Relaxed structures from a DFT study of Be on Ga's site at the threading screw (c-type) dislocation in GaN (P63mc)

They can include metastable forms and reference structures, such as a clean host or a free molecule. Learned potentials proposed many of the starting structures, and made any amorphous part.

The defect in the dipole's cell (BeGa335N336, charge -1), relaxed in r2SCAN:
672
Lattice="17.5781 -19.2567 2.5678 20.6375 19.2567 -2.5087 0 0 10.3674" pbc="T T T"
N 15.382 13.299 -1.416
N 16.969 10.532 -1.35
N 23.317 10.56 -1.3
N 24.895 13.329 -1.287
N 20.143 10.55 -1.247
N 18.547 13.312 -1.202
N 21.721 13.324 -1.164
N 20.11 16.087 -0.957
N 23.287 16.096 -0.99
Ga 13.752 8.699 -0.926
Ga 26.531 8.72 -0.876
Ga 15.347 11.456 -0.817
Ga 15.348 5.95 -0.662
Ga 24.941 5.977 -0.667
Ga 16.945 8.703 -0.69
Ga 23.338 8.723 -0.662
Ga 24.928 11.475 -0.727
Ga 20.141 8.716 -0.599
Ga 18.537 11.461 -0.628
Ga 21.733 11.47 -0.598
Ga 16.93 14.216 -0.596
Ga 18.549 5.963 -0.51
Ga 21.745 5.975 -0.509
Ga 20.123 14.216 -0.469
Ga 23.318 14.224 -0.509
Ga 16.96 3.214 -0.327
Ga 20.157 3.225 -0.276
Ga 23.348 3.24 -0.34
Ga 18.504 16.965 -0.26
N 4.233 3.239 -0.244
Ga 21.693 16.968 -0.228
Ga 12.196 0.465 0.024
Ga 15.387 0.47 -0.005
Ga 18.574 0.473 0.007
Ga 21.747 0.484 0.015
Ga 24.891 0.515 -0.009
N 7.485 3.229 0.062
N 32.646 3.229 0.133
N 9.257 0.39 0.238
Ga 2.609 2.29 0.237
Ga 17.011 -2.28 0.328
Ga 23.391 -2.262 0.377
Ga 5.814 2.288 0.357
Ga 34.336 2.279 0.413
Ga 13.826 -2.279 0.488
N 9.048 5.947 0.502
N 31.222 6.008 0.512
Ga 26.57 -2.236 0.594
N 29.67 3.251 0.726
N 10.618 8.7 0.689
Ga 24.983 -5.017 0.773
N 8.945 -3.141 0.784
N 10.734 3.213 0.808
N 29.652 8.748 0.756
N 7.429 -5.921 0.928
Ga 12.243 -5.018 0.918
Ga 10.632 -2.24 0.944
Ga 9.044 2.387 0.874
Ga 7.387 5.031 0.874
Ga 32.863 5.048 0.889
N 28.048 5.99 0.943
N 12.221 5.942 0.968
N 13.794 8.694 1.03
Ga 26.568 -7.785 1.071
N 31.379 -3.162 1.096
Be 31.217 2.867 1.073
Ga 8.984 7.778 1.146
N 26.483 8.742 1.079
N 15.393 11.438 1.136
Ga 10.649 -7.767 1.156
Ga 28.156 -4.997 1.164
N 24.899 11.501 1.229
N 5.809 -3.16 1.32
N 26.525 3.179 1.348
Ga 29.69 5.073 1.345
N 15.374 5.918 1.295
N 24.909 5.957 1.289
N 16.967 8.684 1.264
N 23.318 8.722 1.292
N 18.556 11.462 1.325
Ga 29.741 -7.787 1.428
Ga 9.061 -4.98 1.372
N 13.802 3.137 1.438
Ga 10.581 5.024 1.389
N 18.557 5.931 1.445
N 21.737 5.946 1.446
N 20.143 8.705 1.354
N 21.727 11.48 1.355
N 16.979 14.224 1.357
N 23.307 14.256 1.446
Ga 7.478 -7.769 1.509
N 34.514 -3.166 1.49
Ga 29.755 -2.169 1.491
Ga 12.164 7.786 1.53
N 20.139 14.238 1.484
Ga 31.328 -5.024 1.646
N 16.978 3.165 1.631
N 23.351 3.183 1.618
Ga 28.111 7.816 1.564
Ga 13.758 10.537 1.631
N 7.157 -0.368 1.669
N 28.264 0.388 1.686
N 20.164 3.178 1.681
Ga 26.521 10.571 1.726
N 18.55 17 1.693
N 21.71 17.005 1.726
Ga 5.873 -5.028 1.79
N 4.154 -0.387 1.81
N 32.856 -0.343 1.823
Ga 28.196 2.328 1.829
Ga 26.538 5.054 1.832
Ga 15.349 7.782 1.832
Ga 15.369 13.26 1.815
Ga 7.391 -2.25 1.895
N 1.009 -0.405 1.854
N 36.049 -0.401 1.91
Ga 13.753 5.028 1.865
Ga 24.935 7.81 1.857
Ga 16.951 10.527 1.88
Ga 23.334 10.56 1.93
Ga 24.925 13.322 1.94
N 29.559 -0.245 2.023
N 12.251 0.292 1.979
N 15.416 0.397 1.951
N 18.594 0.42 1.963
N 21.782 0.427 1.972
N 24.985 0.42 1.954
Ga 18.548 7.79 1.993
Ga 21.743 7.803 2.003
Ga 20.141 10.546 1.983
Ga 18.54 13.288 2.026
Ga 32.892 -2.264 2.104
Ga 12.23 2.221 2.056
Ga 16.955 5.042 2.095
Ga 23.348 5.058 2.089
Ga 21.73 13.304 2.065
Ga 4.24 -2.277 2.19
N 2.607 2.354 2.193
Ga 20.154 5.051 2.163
Ga 23.315 16.061 2.237
N 15.332 -16.034 2.332
N 18.581 -16.025 2.261
N 17.019 -2.333 2.283
N 20.212 -2.323 2.262
N 23.417 -2.32 2.336
Ga 8.8 0.346 2.313
Ga 15.386 2.29 2.318
Ga 24.974 2.319 2.285
N 5.796 2.382 2.307
Ga 20.12 16.046 2.271
N 13.838 -2.357 2.44
Ga 18.574 2.302 2.398
Ga 21.77 2.31 2.397
N 34.425 2.363 2.367
N 16.987 -13.291 2.519
N 20.201 -13.287 2.519
N 18.615 -5.067 2.489
N 21.813 -5.062 2.532
Ga 31.333 0.664 2.519
N 18.603 -10.549 2.616
N 17.011 -7.808 2.639
N 20.211 -7.806 2.62
N 15.421 -5.074 2.592
N 26.653 -2.335 2.573
Ga 2.586 0.464 2.592
Ga 5.707 0.475 2.589
N 13.784 -13.275 2.68
N 23.417 -13.292 2.695
N 15.401 -10.545 2.7
N 21.81 -10.547 2.687
N 25.012 -5.05 2.729
Ga 17.011 -0.449 2.703
Ga 20.192 -0.442 2.703
Ga 23.387 -0.428 2.727
Ga 26.603 -0.416 2.732
Ga 34.455 0.454 2.671
Ga 37.634 0.456 2.666
N 31.223 2.556 2.679
Ga 16.968 -16.971 2.809
N 13.814 -7.806 2.809
N 23.412 -7.802 2.753
Ga 13.847 -0.455 2.757
N 8.959 2.273 2.831
N 7.417 5.059 2.828
N 32.852 5.113 2.848
N 25.013 -10.554 2.914
N 12.201 -10.521 2.932
N 12.233 -5.083 2.87
N 10.678 -2.416 2.905
N 26.601 -7.803 3.026
Ga 18.621 -3.197 2.981
Ga 21.811 -3.186 3.011
Ga 4.19 3.212 2.981
Ga 15.397 -14.233 3.147
Ga 18.592 -14.224 3.07
N 10.609 -7.761 3.113
N 28.205 -5.064 3.121
Ga 15.447 -3.205 3.073
Ga 10.714 -0.53 3.111
N 9.03 7.764 3.104
Ga 21.783 -14.221 3.152
Ga 20.196 -11.467 3.247
Ga 17.03 -5.957 3.211
Ga 20.212 -5.949 3.184
Ga 25.014 -3.161 3.175
Ga 17.009 -11.473 3.251
Ga 18.612 -8.712 3.264
Ga 21.797 -8.707 3.324
Ga 23.396 -5.94 3.305
N 9.009 -4.984 3.333
Ga 7.37 3.179 3.274
Ga 32.887 3.229 3.281
N 29.63 5.074 3.307
Ga 13.824 -11.461 3.411
Ga 23.38 -11.469 3.404
Ga 15.43 -8.715 3.355
N 29.786 -7.803 3.386
Ga 13.855 -5.967 3.394
Ga 12.302 -3.234 3.372
N 29.936 -2.463 3.44
N 10.626 4.971 3.351
Ga 24.975 -8.712 3.532
N 7.431 -7.745 3.467
N 12.205 7.75 3.488
N 28.068 7.809 3.522
Ga 12.24 -8.694 3.587
Ga 26.563 -5.949 3.589
N 31.418 -5.088 3.596
N 13.794 10.523 3.587
Ga 10.649 -11.444 3.71
Ga 10.654 -5.926 3.738
N 5.842 -4.975 3.749
Ga 28.206 -3.224 3.671
Ga 8.976 5.924 3.725
Ga 31.292 5.962 3.739
N 26.488 10.571 3.682
N 27.988 2.268 3.791
N 13.798 4.986 3.823
N 26.473 5.046 3.789
N 15.38 7.761 3.788
N 24.901 7.804 3.812
N 16.971 10.529 3.834
N 15.385 13.292 3.767
Ga 9.061 -8.684 3.917
Ga 28.152 -8.713 3.857
N 7.425 -2.168 3.854
Ga 29.662 3.235 3.9
N 18.558 7.777 3.946
Ga 10.573 8.698 3.916
N 20.144 10.548 3.936
N 23.316 10.563 3.884
N 24.894 13.333 3.897
Ga 29.753 -5.965 4.007
Ga 9.076 -3.16 3.988
N 32.996 -2.258 4.049
N 12.242 2.18 4
Ga 10.563 3.139 4.001
N 23.314 5.039 4.042
N 21.731 7.793 3.956
Ga 29.702 8.729 3.983
N 18.552 13.305 3.979
N 21.722 13.324 4.02
N 4.25 -2.229 4.146
Ga 29.77 -0.656 4.069
N 16.972 5.012 4.05
N 20.147 5.027 4.117
Ga 7.475 -5.924 4.156
N 24.895 2.287 4.239
Ga 12.155 5.931 4.195
Ga 28.115 5.981 4.188
N 20.113 16.085 4.227
N 23.287 16.097 4.194
Ga 31.398 -3.296 4.346
N 15.387 2.249 4.272
Ga 13.752 8.698 4.258
Ga 26.524 8.732 4.31
N 18.566 2.267 4.352
N 21.74 2.277 4.351
Ga 15.349 11.451 4.367
Ga 5.89 -3.172 4.545
N 2.637 0.504 4.545
N 5.842 0.536 4.521
N 31.333 0.467 4.538
Ga 15.348 5.949 4.522
Ga 24.933 5.984 4.517
Ga 16.945 8.701 4.493
Ga 23.335 8.726 4.522
Ga 24.925 11.479 4.458
N 34.503 0.498 4.622
N 37.667 0.496 4.621
Ga 26.54 3.248 4.581
Ga 20.141 8.715 4.584
Ga 18.539 11.457 4.555
Ga 21.732 11.47 4.585
Ga 16.937 14.204 4.587
Ga 34.52 -3.224 4.712
N 13.777 -0.503 4.713
N 16.981 -0.486 4.658
N 20.164 -0.479 4.658
N 23.322 -0.476 4.68
N 26.409 -0.483 4.691
Ga 13.746 3.201 4.66
Ga 18.548 5.962 4.674
Ga 21.742 5.975 4.675
Ga 20.124 14.214 4.715
Ga 23.317 14.225 4.675
N 16.989 -16.911 4.766
Ga 23.344 3.241 4.844
N 18.603 -3.223 4.936
Ga 7.499 -0.4 4.908
Ga 28.026 0.512 4.9
N 4.239 3.24 4.939
Ga 16.96 3.214 4.857
Ga 20.156 3.224 4.908
Ga 18.506 16.958 4.927
N 18.597 -14.173 5.025
N 15.395 -3.226 5.029
N 21.808 -3.221 4.968
Ga 32.882 -0.486 5.01
Ga 4.247 -0.446 5.043
Ga 21.694 16.968 4.956
N 15.398 -14.174 5.103
N 21.794 -14.167 5.106
N 20.213 -5.962 5.138
N 25.017 -3.219 5.136
Ga 1.044 -0.458 5.082
Ga 36.072 -0.47 5.137
N 10.461 -0.401 5.092
N 17.003 -11.439 5.205
N 20.205 -11.438 5.2
N 18.609 -8.701 5.217
N 17.007 -5.962 5.165
Ga 12.196 0.465 5.207
Ga 15.388 0.47 5.179
Ga 18.575 0.473 5.191
Ga 21.749 0.484 5.198
Ga 24.897 0.513 5.172
N 7.488 3.228 5.246
N 32.819 3.222 5.229
N 15.406 -8.697 5.309
N 21.813 -8.705 5.278
N 23.419 -5.965 5.262
N 12.167 -3.199 5.336
N 23.407 -11.451 5.358
N 13.806 -11.427 5.366
N 13.797 -5.954 5.351
N 9.258 0.391 5.422
Ga 2.62 2.289 5.422
Ga 15.399 -16.059 5.547
Ga 18.585 -16.051 5.486
N 12.2 -8.689 5.544
N 25.013 -8.723 5.489
N 26.616 -5.968 5.548
Ga 17.012 -2.28 5.511
Ga 20.201 -2.276 5.489
Ga 5.818 2.287 5.542
N 28.239 -3.193 5.626
Ga 23.39 -2.262 5.56
Ga 34.451 2.259 5.595
Ga 17.003 -13.302 5.747
Ga 20.186 -13.297 5.747
N 10.608 -11.442 5.667
N 10.59 -5.925 5.697
Ga 18.614 -5.031 5.718
Ga 13.826 -2.278 5.672
N 9.048 5.945 5.685
N 31.238 5.966 5.698
Ga 18.604 -10.543 5.845
N 28.198 -8.732 5.815
Ga 20.205 -7.785 5.85
Ga 15.428 -5.032 5.822
Ga 21.801 -5.026 5.76
Ga 26.57 -2.238 5.777
Ga 31.267 2.222 5.846
Ga 13.832 -13.286 5.915
Ga 23.37 -13.304 5.92
Ga 15.424 -10.539 5.931
Ga 21.79 -10.543 5.916
N 9.019 -8.687 5.874
Ga 17.02 -7.786 5.87
N 29.602 3.205 5.85
N 10.618 8.696 5.872
N 29.66 8.735 5.939
Ga 13.834 -7.783 6.039
Ga 23.39 -7.786 5.981
N 29.795 -5.961 5.965
Ga 24.983 -5.017 5.955
N 8.945 -3.139 5.968
N 10.735 3.212 5.992
Ga 24.976 -10.556 6.141
N 7.428 -5.917 6.112
Ga 12.244 -5.016 6.102
Ga 10.632 -2.239 6.128
Ga 9.045 2.386 6.058
Ga 7.388 5.031 6.058
Ga 32.872 5.005 6.085
N 28.082 5.96 6.144
Ga 12.239 -10.533 6.161
N 12.221 5.94 6.152
N 13.794 8.69 6.214
Ga 10.65 -7.762 6.34
Ga 26.566 -7.788 6.253
Ga 28.148 -5.012 6.345
N 31.393 -3.18 6.273
Ga 8.983 7.776 6.33
N 26.493 8.731 6.266
N 15.395 11.429 6.32
N 16.969 8.681 6.448
N 24.903 11.497 6.413
N 5.809 -3.159 6.505
N 26.529 3.161 6.544
Ga 29.728 4.999 6.546
N 15.375 5.917 6.479
N 24.916 5.95 6.472
N 20.146 8.701 6.538
N 23.322 8.719 6.476
N 18.561 11.454 6.509
N 21.73 11.479 6.539
N 16.989 14.202 6.54
Ga 29.742 -7.791 6.613
Ga 9.061 -4.978 6.556
N 13.802 3.136 6.622
Ga 10.581 5.023 6.573
N 18.559 5.93 6.629
N 21.74 5.944 6.63
N 23.309 14.255 6.63
Ga 7.476 -7.764 6.694
N 34.532 -3.185 6.664
Ga 29.722 -2.241 6.651
Ga 12.164 7.784 6.713
Ga 28.122 7.797 6.749
N 20.14 14.237 6.669
Ga 31.331 -5.034 6.837
N 16.978 3.165 6.815
N 23.349 3.18 6.802
Ga 13.758 10.533 6.815
N 7.157 -0.366 6.853
N 28.237 0.354 6.87
N 20.164 3.177 6.864
Ga 26.525 10.564 6.91
N 18.544 16.998 6.881
N 21.708 17.006 6.911
Ga 5.872 -5.026 6.974
N 1.012 -0.405 7.038
N 4.155 -0.386 6.994
N 32.895 -0.396 6.966
Ga 13.754 5.027 7.049
Ga 26.546 5.043 7.013
Ga 15.35 7.781 7.016
Ga 24.939 7.804 7.041
Ga 15.372 13.251 6.998
Ga 7.391 -2.248 7.079
N 36.056 -0.408 7.097
N 15.416 0.396 7.135
N 18.593 0.419 7.147
N 24.984 0.409 7.136
Ga 28.179 2.291 7.066
Ga 16.954 10.523 7.064
Ga 23.337 10.558 7.113
Ga 24.927 13.32 7.124
N 29.513 -0.327 7.175
N 12.251 0.291 7.163
N 21.78 0.425 7.156
Ga 12.23 2.221 7.24
Ga 18.55 7.788 7.177
Ga 21.746 7.801 7.187
Ga 20.145 10.542 7.167
Ga 18.547 13.279 7.211
Ga 21.732 13.303 7.249
Ga 32.911 -2.301 7.284
Ga 16.955 5.041 7.279
Ga 20.155 5.05 7.347
Ga 23.352 5.055 7.273
N 18.6 -16.022 7.443
Ga 4.24 -2.276 7.375
N 20.21 -2.324 7.446
N 2.606 2.355 7.379
Ga 23.313 16.061 7.42
N 15.389 -16.026 7.507
N 17.018 -2.334 7.466
N 23.412 -2.324 7.52
Ga 8.801 0.347 7.498
Ga 15.385 2.29 7.502
Ga 24.965 2.309 7.469
N 5.796 2.382 7.492
Ga 20.118 16.048 7.454
N 13.838 -2.357 7.624
Ga 18.573 2.301 7.581
Ga 21.768 2.309 7.581
N 34.414 2.346 7.56
N 16.995 -13.287 7.702
N 20.205 -13.285 7.702
N 18.614 -5.068 7.673
N 21.81 -5.063 7.715
N 18.604 -10.547 7.799
N 17.01 -7.809 7.824
N 20.21 -7.806 7.804
N 15.42 -5.075 7.776
N 26.641 -2.352 7.756
Ga 2.586 0.464 7.777
Ga 5.707 0.476 7.773
Ga 31.36 0.452 7.829
N 31.235 2.353 7.846
N 13.788 -13.287 7.873
N 23.418 -13.293 7.878
N 15.401 -10.548 7.886
N 21.81 -10.548 7.871
N 23.41 -7.805 7.936
N 25.005 -5.058 7.911
Ga 13.847 -0.455 7.941
Ga 17.01 -0.45 7.886
Ga 20.191 -0.443 7.887
Ga 23.384 -0.432 7.911
Ga 26.594 -0.436 7.929
Ga 34.452 0.437 7.858
Ga 37.634 0.454 7.852
Ga 17.001 -16.974 7.996
N 13.813 -7.81 7.993
N 8.959 2.273 8.015
N 7.417 5.06 8.012
N 32.842 5.054 8.042
N 25.011 -10.56 8.097
N 12.201 -10.531 8.117
N 12.232 -5.085 8.054
N 10.678 -2.417 8.089
N 26.594 -7.818 8.208
Ga 18.62 -3.198 8.165
Ga 21.807 -3.188 8.196
Ga 4.189 3.212 8.165
Ga 15.411 -14.231 8.333
Ga 18.598 -14.222 8.255
Ga 21.785 -14.222 8.336
N 10.61 -7.765 8.297
N 28.182 -5.106 8.301
Ga 15.446 -3.206 8.257
Ga 10.714 -0.531 8.295
N 9.03 7.765 8.288
Ga 17.011 -11.472 8.435
Ga 20.196 -11.467 8.431
Ga 18.612 -8.712 8.448
Ga 17.028 -5.958 8.395
Ga 20.209 -5.95 8.368
Ga 25.003 -3.17 8.359
Ga 15.429 -8.718 8.539
Ga 21.795 -8.708 8.508
Ga 23.39 -5.944 8.489
N 9.009 -4.986 8.517
Ga 7.37 3.18 8.458
Ga 32.81 3.169 8.51
N 10.626 4.971 8.535
N 29.659 4.977 8.505
Ga 13.825 -11.471 8.595
Ga 23.379 -11.471 8.588
N 29.785 -7.812 8.569
Ga 13.854 -5.969 8.578
Ga 12.302 -3.235 8.556
N 29.891 -2.599 8.563
Ga 24.969 -8.72 8.717
N 7.434 -7.75 8.651
N 12.205 7.75 8.672
N 28.078 7.783 8.704
Ga 12.239 -8.702 8.771
Ga 26.546 -5.971 8.777
N 31.42 -5.111 8.784
N 13.793 10.525 8.772
Ga 10.652 -11.47 8.89
Ga 10.654 -5.929 8.922
N 5.843 -4.976 8.933
Ga 28.167 -3.276 8.859
Ga 8.976 5.925 8.909
Ga 31.284 5.939 8.921
N 26.492 10.562 8.865
Ga 28.15 -8.719 9.041
N 7.425 -2.168 9.038
N 28.027 2.238 9.028
N 13.798 4.986 9.007
N 26.477 5.029 8.966
N 15.38 7.762 8.972
N 24.904 7.797 8.995
Ga 9.064 -8.694 9.101
N 18.558 7.778 9.13
N 21.732 7.793 9.14
Ga 10.573 8.699 9.099
Ga 29.749 -5.974 9.189
Ga 9.075 -3.161 9.172
N 33.011 -2.324 9.222
Ga 29.684 -0.821 9.214
N 12.242 2.18 9.184
Ga 10.563 3.139 9.185
Ga 29.761 3.111 9.168
N 16.972 5.012 9.234
N 23.317 5.038 9.226
Ga 29.705 8.718 9.167
Ga 7.476 -5.927 9.339
N 4.249 -2.229 9.331
N 20.148 5.027 9.3
N 24.898 2.282 9.42
Ga 12.155 5.932 9.379
Ga 28.133 5.942 9.353
Ga 31.387 -3.306 9.522
N 15.387 2.249 9.456
N 18.567 2.267 9.536
N 21.742 2.277 9.535
Ga 5.889 -3.172 9.729
N 31.244 0.118 9.663
N 2.629 0.504 9.73
N 5.839 0.537 9.706
N 16.98 -0.487 9.841
N 20.163 -0.48 9.841
N 34.451 0.491 9.815
N 37.649 0.495 9.806
Ga 13.746 3.201 9.844
Ga 26.549 3.236 9.76
Ga 34.525 -3.248 9.897
N 13.777 -0.504 9.897
N 23.318 -0.478 9.864
N 26.397 -0.487 9.889
N 16.986 -16.913 9.954
N 18.602 -3.224 10.12
Ga 7.497 -0.4 10.091
Ga 28.046 0.468 10.088
N 18.596 -14.174 10.209
N 15.395 -3.227 10.213
N 21.808 -3.221 10.153
Ga 32.852 -0.53 10.21
Ga 4.243 -0.445 10.227
N 15.397 -14.184 10.288
N 21.794 -14.166 10.29
N 17.006 -5.964 10.349
N 20.213 -5.963 10.322
N 25.018 -3.222 10.321
Ga 1.033 -0.455 10.266
Ga 36.045 -0.461 10.318
N 10.461 -0.401 10.276
N 17.001 -11.443 10.389
N 20.204 -11.438 10.384
N 18.608 -8.703 10.401
N 23.419 -5.965 10.446
N 23.407 -11.451 10.542
N 13.8 -11.445 10.549
N 15.403 -8.703 10.493
N 21.813 -8.705 10.462
N 13.797 -5.957 10.535
N 12.167 -3.2 10.519
Ga 15.381 -16.068 10.741
Ga 18.58 -16.052 10.672
N 12.199 -8.697 10.728
N 25.014 -8.722 10.674
N 26.618 -5.964 10.736
Ga 20.201 -2.276 10.674
N 10.608 -11.463 10.846
N 28.249 -3.176 10.825
Ga 17 -13.306 10.932
Ga 20.185 -13.297 10.931
N 10.59 -5.929 10.881
Ga 18.613 -5.032 10.902
Ga 21.801 -5.027 10.944
Ga 18.602 -10.545 11.029
N 28.198 -8.732 10.999
Ga 20.204 -7.786 11.034
Ga 15.427 -5.034 11.006
Ga 13.821 -13.309 11.091
Ga 23.37 -13.303 11.104
Ga 15.418 -10.548 11.114
Ga 21.789 -10.543 11.1
N 9.021 -8.696 11.057
Ga 17.018 -7.789 11.053
N 29.793 -5.958 11.148
Ga 13.832 -7.787 11.223
Ga 23.39 -7.786 11.165
Ga 24.976 -10.555 11.326
Ga 12.235 -10.544 11.343
